{"compound": "ZnInGaSe4", "space_group": "I-4", "system": "(103) surface", "method": "DFT-r2SCAN", "surface energy [J/m²]": 0.52}
{"compound": "Ag₂HgSnTe₂Se₂", "space_group": "C2", "system": "(110)-oriented surface", "method": "r2SCAN+rVV10", "remark": "perhaps lowered by a distortion", "surface energy [J/m²]": 0.32}
{"compound": "MgAg5Al2", "space_group": "I4/mmm", "system": "(110) surface", "method": "DFT-r2SCAN", "surface energy [J/m²]": 0.92}
{"compound": "Ta₃Nb₇", "space_group": "C2/m", "system": "(310)-oriented surface", "method": "DFT-r2SCAN", "surface energy [J/m²]": 2.52}